{"compound": "pristine W(110)", "system": "surface W atom (bonded to 10 W, and to N of the adsorbate; 0.1 Å above the adsorbate-free surface's top heavy atom; one of 4 alike) beside the adsorbed product of the step Ti(NMe2)3* → Ti(NMe2)2* + NMe2* (earlier: Ti(NMe2)4 dissociates at its bond to NMe2), surface coverage 0.88 nm⁻²", "method": "PBEsol ΔSCF on r2SCAN+rVV10 geometries", "remark": "its lab check passed, but had no case like this; the product may have lower forms", "W 4f7/2 binding energy (referenced to the Fermi level, calibrated to one measured line) [eV]": 31.23, "W 4f7/2 chemical shift referenced to the substrate's own W 4f7/2 line [eV]": -0.16}